{"formula": "Mg4ZnO5", "sg": "C2/m, no. 12", "case": "arsenic substitutional on oxygen (As_{O}) (next to 5 Mg and 1 Zn), 1 in every 15 substituted", "xc": "PBE", "net spin magnetic moment per cell [μ_B]": 1, "largest local magnetic moment (spin contribution) [μ_B]": 0.673}
{"formula": "YSc2Al3N6", "sg": "C2, no. 5", "case": "neutral nitrogen self-interstitial (N_{i}), periodic cell with 36 atoms", "xc": "mBJ", "net spin magnetic moment per cell [μ_B]": 1, "largest local magnetic moment (spin contribution) [μ_B]": 0.251}
{"formula": "Na3LiAl4O8", "sg": "C2, no. 5", "case": "neutral sodium vacancy (V_{Na}) (site 2 of 2), periodic cell with 32 atoms", "xc": "PBEsol", "net spin magnetic moment per cell [μ_B]": 1, "largest local magnetic moment (spin contribution) [μ_B]": 0.113}
{"formula": "WMo3S8", "sg": "Pmm2, no. 25", "case": "antimony substitutional on sulfur (Sb_{S}) (site 1 of 4), 1 in every 16 substituted", "xc": "LDA", "remark": "doubtful: the moment doesn't fit the electron count, so bands are partly filled on this k-mesh", "net spin magnetic moment per cell [μ_B]": 0.701, "largest local magnetic moment (spin contribution) [μ_B]": 0.095}
{"formula": "α-cristobalite silica", "sg": "P4_12_12, no. 92", "case": "boron substitutional on silicon (B_{Si}), 25% B-doped", "xc": "PBEsol", "net spin magnetic moment per cell [μ_B]": 1, "largest local magnetic moment (spin contribution) [μ_B]": 0.159}
{"formula": "NaLi3S2", "sg": "Fd-3m, no. 227", "case": "neutral interstitial fluorine atom (F_{i}), periodic cell with 24 atoms", "xc": "LDA", "net spin magnetic moment per cell [μ_B]": 1.001, "largest local magnetic moment (spin contribution) [μ_B]": 0.103}
{"formula": "sphene (calcium titanium silicate)", "sg": "C2/c, no. 15", "case": "neutral calcium vacancy (V_{Ca}), periodic cell with 32 atoms", "xc": "PBEsol", "net spin magnetic moment per cell [μ_B]": 2, "largest local magnetic moment (spin contribution) [μ_B]": 0.386}
{"formula": "In2AlGaSSe3", "sg": "P3m1, no. 156", "case": "iron substitutional on aluminum (Fe_{Al}), 1 in every 4 substituted", "xc": "vdW-DF", "net spin magnetic moment per cell [μ_B]": 3, "largest local magnetic moment (spin contribution) [μ_B]": 2.983}
{"formula": "Zr4S2Se3Te3", "sg": "P3m1", "case": "I substituting for Te (site 3 of 3), 1 in 9", "xc": "LDA", "remark": "doubtful: the moment doesn't fit the electron count, so bands are partly filled on this k-mesh", "net spin magnetic moment per cell [μ_B]": 0.616, "largest local magnetic moment (spin contribution) [μ_B]": 0.075}
{"formula": "Pb3ZrTi2O9", "sg": "P4mm, no. 99", "case": "indium substitutional on lead (In_{Pb}) (site 3 of 3), 1 in every 6 substituted", "xc": "HSE06", "remark": "doubtful", "net spin magnetic moment per cell [μ_B]": 0.500, "largest local magnetic moment (spin contribution) [μ_B]": 0.112}
{"formula": "MgSnP2", "sg": "P3m1, no. 156", "case": "carbon substitutional on phosphorus (C_{P}) (next to 1 Mg and 3 Sn), 1 in every 18 substituted", "xc": "PBE", "remark": "doubtful: the moment doesn't fit the electron count, so bands are partly filled on this k-mesh", "net spin magnetic moment per cell [μ_B]": 0.528, "largest local magnetic moment (spin contribution) [μ_B]": 0.037}
{"formula": "SnSiC2", "sg": "P3m1", "case": "Bi substituting for Sn (site 3 of 3), 16.7% Bi", "xc": "PBE", "net spin magnetic moment per cell [μ_B]": 1, "largest local magnetic moment (spin contribution) [μ_B]": 0.240}
{"formula": "FePCl", "sg": "Pmn2_1, no. 31", "case": "sulfur substitutional on chlorine (S_{Cl}), 25% S-doped", "xc": "TPSS", "net spin magnetic moment per cell [μ_B]": 1, "largest local magnetic moment (spin contribution) [μ_B]": 0.627}
{"formula": "MgCdZn4O6", "sg": "P3m1, no. 156", "case": "neutral zinc vacancy (V_{Zn}) (site 2 of 4), periodic cell with 36 atoms", "xc": "PBEsol", "remark": "doubtful: the moment doesn't fit the electron count, so bands are partly filled on this k-mesh", "net spin magnetic moment per cell [μ_B]": 1.546, "largest local magnetic moment (spin contribution) [μ_B]": 0.216}
{"formula": "zinc-blende indium antimonide", "case": "neutral indium vacancy (V_{In}), periodic cell with 32 atoms", "xc": "LAK", "remark": "doubtful: the moment doesn't fit the electron count, so bands are partly filled on this k-mesh", "net spin magnetic moment per cell [μ_B]": 0.719, "largest local magnetic moment (spin contribution) [μ_B]": 0.026}
{"formula": "ScAl3N4", "sg": "Pmm2", "case": "Si substituting for Al (site 1 of 2), 16.7% Si", "xc": "revTPSS", "remark": "doubtful", "net spin magnetic moment per cell [μ_B]": 0.001, "largest local magnetic moment (spin contribution) [μ_B]": 0.000}
{"formula": "Ge5Si7", "sg": "P3m1, no. 156", "case": "gallium substitutional on silicon (Ga_{Si}) (site 6 of 7), 1 in every 21 substituted", "xc": "revPBE", "remark": "doubtful", "net spin magnetic moment per cell [μ_B]": 0.000, "largest local magnetic moment (spin contribution) [μ_B]": 0.000}
{"formula": "lithium aluminate", "sg": "P4_12_12, no. 92", "case": "neutral aluminum vacancy (V_{Al}), periodic cell with 32 atoms", "xc": "r²SCAN+rVV10", "net spin magnetic moment per cell [μ_B]": 3, "largest local magnetic moment (spin contribution) [μ_B]": 0.572}
{"formula": "ilmenite nickel titanate", "case": "neutral nickel vacancy (V_{Ni}), periodic cell with 40 atoms", "xc": "PBEsol", "remark": "not the ground state", "net spin magnetic moment per cell [μ_B]": 12, "largest local magnetic moment (spin contribution) [μ_B]": 1.352}
{"formula": "zinc-blende indium arsenide", "sg": "F-43m, no. 216", "case": "neutral arsenic vacancy (V_{As}), periodic cell with 32 atoms", "xc": "PBE", "remark": "doubtful: the moment doesn't fit the electron count, so bands are partly filled on this k-mesh", "net spin magnetic moment per cell [μ_B]": 0.749, "largest local magnetic moment (spin contribution) [μ_B]": 0.031}
{"formula": "ScGaAl2N4", "sg": "Pm", "case": "neutral H interstitial, under +3% of biaxial strain in the (010) plane ({11-20} on the underlying hexagonal axes), 32-atom cell", "xc": "r2SCAN", "net spin magnetic moment per cell [μ_B]": 1, "largest local magnetic moment (spin contribution) [μ_B]": 0.387}
{"formula": "AgReO4", "sg": "I41/a", "case": "neutral Ag vacancy, 48-atom cell", "xc": "PBEsol", "net spin magnetic moment per cell [μ_B]": 1.002, "largest local magnetic moment (spin contribution) [μ_B]": 0.108}
{"formula": "HgCd3S3Se", "sg": "P3m1", "case": "neutral Cd vacancy (next to 4 S), 32-atom cell", "xc": "PBEsol", "remark": "doubtful: the moment doesn't fit the electron count, so bands are partly filled on this k-mesh", "net spin magnetic moment per cell [μ_B]": 0.544, "largest local magnetic moment (spin contribution) [μ_B]": 0.061}
{"formula": "C15 TiCo2", "case": "molybdenum substitutional on titanium (Mo_{Ti}), 1 in every 8 substituted", "xc": "WC", "remark": "doubtful", "net spin magnetic moment per cell [μ_B]": 0.021}
{"formula": "tetragonal lanthanum vanadate", "case": "nitrogen substitutional on oxygen (N_{O}), 12.5% N-doped", "xc": "LDA", "net spin magnetic moment per cell [μ_B]": 1, "largest local magnetic moment (spin contribution) [μ_B]": 0.846}
{"formula": "CeIr2Si2", "sg": "Cmme, no. 67", "case": "germanium substitutional on silicon (Ge_{Si}) (5-fold site), 1 in every 12 substituted", "xc": "r2SCAN", "remark": "doubtful", "net spin magnetic moment per cell [μ_B]": 3.578}
{"formula": "CdMgBr2I2", "sg": "Pmm2, no. 25", "case": "selenium substitutional on iodine (Se_{I}) (next to 2 Cd), 1 in every 8 substituted", "xc": "LDA", "remark": "doubtful: the moment doesn't fit the electron count, so bands are partly filled on this k-mesh", "net spin magnetic moment per cell [μ_B]": 0.716, "largest local magnetic moment (spin contribution) [μ_B]": 0.591}
{"formula": "demicheleite-(I) (bismuth sulfoiodide)", "case": "chlorine substitutional on sulfur (Cl_{S}), 1 in every 8 substituted", "xc": "LDA", "remark": "doubtful", "net spin magnetic moment per cell [μ_B]": 0.000, "largest local magnetic moment (spin contribution) [μ_B]": 0.000}
{"formula": "Y2TaNbO8", "sg": "C2, no. 5", "case": "neutral niobium-on-yttrium antisite (Nb_{Y}) (site 2 of 2), periodic cell with 24 atoms", "xc": "PBE", "net spin magnetic moment per cell [μ_B]": 1.999}
{"formula": "InGa5N6", "sg": "P3m1, no. 156", "case": "carbon substitutional on nitrogen (C_{N}) (site 2 of 6), 16.7% C-doped", "xc": "PBE", "remark": "doubtful", "net spin magnetic moment per cell [μ_B]": 0.074, "largest local magnetic moment (spin contribution) [μ_B]": 0.027}
{"formula": "Ga3Al9O16N2", "sg": "P1, no. 1", "case": "closely spaced impurity pair", "xc": "r²SCAN+D3(BJ)", "net spin magnetic moment per cell [μ_B]": 2, "largest local magnetic moment (spin contribution) [μ_B]": 0.672}
{"formula": "HZO", "sg": "P-4m2, no. 115", "case": "neutral zirconium vacancy (V_{Zr}), periodic cell with 24 atoms", "xc": "PBE", "net spin magnetic moment per cell [μ_B]": 4, "largest local magnetic moment (spin contribution) [μ_B]": 0.574}